First-principles data

compound; symmetry; functional; mixing energy relative to PdF₄ and PdCl₄ in the I41md structure [meV per atom]
Pd₂Cl₅F₃; Cm; r2SCAN+SOC; -2.872